{"compound": "Y₂ScN₃", "space_group": "P-3m1", "system": "S-for-N substitution, site 2d at 1/3 2/3 0.85", "method": "r²SCAN with HSE06 band edges", "remark": "further charges may be stable", "(+1/0) donor level above the valence band [eV]": 0.99, "donor ionization energy (+1/0) [eV]": 0.00}
{"compound": "CsRb₂CdH₅", "space_group": "I4/mcm", "system": "H-site vacancy, site 4c at 0 0 0", "method": "HSE06", "remark": "further charges may be stable", "(+1/0) donor level above the valence band [eV]": 2.62, "donor ionization energy (+1/0) [eV]": 1.17}
{"compound": "MgSn₂O₅", "space_group": "Cmcm", "system": "Mg antisite on the Sn site", "method": "DD-RSH-CAM", "acceptor ionization energy (0/−1) [eV]": 3.05, "(0/−1) acceptor level below the conduction band [eV]": 2.17, "(−1/−2) double acceptor level above the valence band [eV]": 3.61, "(−1/−2) double acceptor level below the conduction band [eV]": 1.62}
{"compound": "Ba2VN3", "space_group": "Cmce", "system": "Ni on V's site", "method": "HSE06", "(−1/−2) double acceptor level above the valence band [eV]": 1.73, "(−1/−2) double acceptor level below the conduction band [eV]": 0.67, "(−2/−3) triple acceptor level above the valence band [eV]": 1.98, "(−2/−3) triple acceptor level below the conduction band [eV]": 0.42}
{"compound": "Ba₅Re₃O₁₅Cl", "space_group": "P6₃cm", "system": "K-for-Ba substitution, site 6c at 0.26 0 0.24", "method": "HSE06", "acceptor ionization energy (0/−1) [eV]": 1.07, "(0/−1) acceptor level below the conduction band [eV]": 3.03}
{"compound": "CdSnAsP", "space_group": "I2₁2₁2₁", "system": "Li-for-Cd substitution", "method": "DD-RSH-CAM", "acceptor ionization energy (0/−1) [eV]": 0.03, "(0/−1) acceptor level below the conduction band [eV]": 0.75}
{"compound": "Ag₂CdSiSe₄", "space_group": "I-42m", "system": "Se antisite on the Cd site", "method": "HSE06", "remark": "further charges may be stable", "(0/−2) transition level above the valence band [eV]": 1.19, "(0/−2) transition level below the conduction band [eV]": 0.21}
{"compound": "ordered Cd₀.₇₅Zn₀.₂₅O", "space_group": "Pmn2₁", "system": "Mn-for-Zn substitution", "method": "HSE06", "remark": "further charges may be stable", "(+2/+1) double donor level above the valence band [eV]": 0.45, "(+2/+1) double donor level below the conduction band [eV]": 0.85}
{"compound": "Cd2ZnTe2Se", "space_group": "Cmc21", "system": "N on Se's site", "method": "r²SCAN+rVV10 with HSE06 band edges", "acceptor ionization energy (0/−1) [eV]": 0.06, "(0/−1) acceptor level below the conduction band [eV]": 1.69}
{"compound": "Ba₃Ti₂O₇", "space_group": "Fmm2", "system": "Ta-for-Ti substitution", "method": "HSE06", "remark": "further charges may be stable", "(+1/0) donor level above the valence band [eV]": 3.52, "donor ionization energy (+1/0) [eV]": 0.35}
{"compound": "MgMo₃S₄", "space_group": "P-1", "system": "Cl-for-S substitution, site 2i at 0.21 0.67 0.2", "method": "DD-RSH-CAM", "(+1/−1) transition level above the valence band [eV]": 1.62, "(+1/−1) transition level below the conduction band [eV]": 0.26}
{"compound": "Tm₃B₅O₁₂", "space_group": "Pmna", "system": "Tm interstitial", "method": "HSE06", "remark": "4f levels left out", "(+3/+2) triple donor level above the valence band [eV]": 4.76, "(+3/+2) triple donor level below the conduction band [eV]": 2.41, "(+2/+1) double donor level above the valence band [eV]": 5.55, "(+2/+1) double donor level below the conduction band [eV]": 1.62, "(+1/0) donor level above the valence band [eV]": 5.87, "donor ionization energy (+1/0) [eV]": 1.30}